Computed values

According to MACE-MPA-0 (machine-learned potential), TaPdAg (space group I4mm) has an average volume per atom of 16.6 A^3/atom.